zinc oxide, selenium-on-oxygen substitution (Se_O), net magnetization 1 μB (q = +1), 0 μB (q = 0) / HSE06 (remark: from an extrapolated curve; such values missed their lab check) / energy released on relaxing charge state +1 from the equilibrium geometry of charge state 0 to its own: 0.50 eV / Huang–Rhys factor in charge state +1, starting from the geometry of charge state 0: 16
4H-silicon carbide, aluminum–vacancy defect pair (Al_Si–V_Si), hexagonal and quasi-cubic Si sites, net spin 1 μB at charge 0 and 2 μB at charge -1, metastable configuration at charge 0 / HSE06 (remark: the same atoms are lower as another defect; may be a broken-symmetry spin state; the spin is unsure; the pair isn't bound at some charges; such values missed their lab check) / energy released on relaxing charge state 0 from the equilibrium geometry of charge state -1 to its own: 0.26 eV / Huang–Rhys factor in charge state 0, starting from the geometry of charge state -1: 4.5 / 1D effective phonon energy ħΩ, charge 0, 0/-1 CCD: 45 meV / energy released on relaxing charge state -1 from the equilibrium geometry of charge state 0 to its own: 0.31 eV / Huang–Rhys factor in charge state -1, starting from the geometry of charge state 0: 5.4 / 1D effective phonon energy ħΩ, charge -1, 0/-1 CCD: 46 meV
alpha-alumina, oxygen divacancy (V_O–V_O), net magnetization 1 μB (q = +3), 0 μB (q = +2) / DD-r2SCAN (remark: one charge is never the lowest (negative U); a lower electronic state was found; the pair isn't bound at some charges; such values missed their lab check) / energy released on relaxing charge state +3 from the equilibrium geometry of charge state +2 to its own: 1.46 eV / Huang–Rhys factor in charge state +3, starting from the geometry of charge state +2: 25 / 1D effective phonon energy ħΩ, charge +3, +3/+2 CCD: 49 meV / energy released on relaxing charge state +2 from the equilibrium geometry of charge state +3 to its own: 1.42 eV / Huang–Rhys factor in charge state +2, starting from the geometry of charge state +3: 23 / 1D effective phonon energy ħΩ, charge +2, +3/+2 CCD: 52 meV
monoclinic hafnium oxide, tin–hydrogen defect pair (Sn_Hf–Hᵢ), total spin moment of 0 μB in the -1 charge state and 1 μB in the -2 charge state, with a metastable structure in the -2 charge state / r²SCAN (remark: one charge is never the lowest (negative U); the pair isn't bound at some charges; from an extrapolated curve; such values missed their lab check) / energy released on relaxing charge state -2 from the equilibrium geometry of charge state -1 to its own: 0.83 eV / Huang–Rhys factor in charge state -2, starting from the geometry of charge state -1: 18